DFT results

When Cd4ZnSe2Te3 (Imm2) is calculated with MACE-MPA-0 (machine-learned potential), the min. optical phonon freq. at Γ (imag. as negative) is 29.62 cm-1. When the Ti$_{\mathrm{Zr}}$ defect (14-fold site) in Pt$_{5}$Zr$_{3}$ (P4/mmm) (substituted fraction x = 1/12) is calculated with optPBE-vdW (remark: doubtful: it includes the strain energy of another functional's geometry), the substitution energy is 0.53 eV. When the CaBa$_{5}$ (110) surface (Amm2) (t$_{film}$ = 9.1 Å) is calculated with DFT-PBEsol, the mean density of states in a window of roughly ±0.2 eV centred on E$_{F}$ is 1.487 states/eV per atom. When the Ge$_{\mathrm{In}}$ defect in InAsS (P2$_{1}$/m) (substituted fraction x = 1/8) is calculated with vdW-DF-cx (remark: doubtful: it includes the strain energy of another functional's geometry), the substitution energy is 0.88 eV. We ran DFT-HSE06 on Fe$_{2}$Sr$_{2}$OSe$_{2}$F$_{2}$ (I4/mmm) and found that its mean density of states in a window of roughly ±0.4 eV centred on E$_{F}$ is 0.000 states/eV per atom and its maximum local spin moment is 3.490 μB. We ran DFT (LDA) on a neutral O interstitial in Na2LiCoH6 (P-3m1) (60-atom cell) and found that its calculated width of the largest electronic gap close to E$_{F}$ is 1.541 eV and its calculated E$_{LUMO}$ − E$_{HOMO}$ is 1.541 eV. We ran DFT-r2SCAN on TaTlF$_{6}$ (Fm$\bar{3}$m) and found that its calculated width of the largest electronic gap close to E$_{F}$ is 5.537 eV and its calculated E$_{LUMO}$ − E$_{HOMO}$ is 5.537 eV. When the MnWTa$_{2}$ (110) surface (Fm$\bar{3}$m) (t$_{film}$ = 4.4 Å) is calculated with DFT-PBEsol, the mean distance to the closest neighbouring atom is 2.502 Å, the extent of the slab's atomic coordinates along the surface normal is 2.213 Å and the minimum interatomic distance is 2.461 Å. When a cadmium dopant on a zinc site (Cd_Zn) (site 2 of 2) in BeHgZn2Te4 (I-4) (substitution level 1/10) is calculated with PBEsol0+SOC, the calculated width of the largest electronic gap close to E$_{F}$ is 2.415 eV and the calculated E$_{LUMO}$ − E$_{HOMO}$ is 2.415 eV. When a neutral C interstitial in Ti6CO2 (Pnnm) (36-atom cell, from the pure elements) is calculated with DFT-r2SCAN (remark: doubtful: a label or description may not fit the structure that was computed), the formation enthalpy is -1.65 eV. When a neutral Si vacancy (site 1 of 3) in Pt2Ni12Si7 (P-6) (42-atom cell, from the pure elements) is calculated with DFT-PBEsol, the formation enthalpy is 3.20 eV. We ran MS-B86bl on Ag$_{3}$Pd$_{4}$Te (I4/mmm) and found that its mean density of states in a window of roughly ±0.4 eV centred on E$_{F}$ is 0.451 states/eV per atom. We ran DFT-r2SCAN on Sc$_{2}$Se$_{3}$ (R$\bar{3}$c) and found that its calculated band gap E$_{g}$ is 1.47 eV. As measured, Sc2Se3 (Fddd) has a band gap of 2.13 eV. When the FeRuLaP$_{2}$ (100) surface (I$\bar{4}$m2) (t$_{film}$ = 9.8 Å) is calculated with HISS, the calculated band gap E$_{g}$ is 0.00 eV. When a neutral Ti vacancy (11-fold site) in Ti2Si (P31m) (27-atom cell, Si-rich) is calculated with PET-OMat-S (machine-learned potential), the formation enthalpy is 2.51 eV. We ran DFT-PBEsol on Al$_{2}$ZnBa (R$\bar{3}$m) and found that its bulk modulus K is 43 GPa.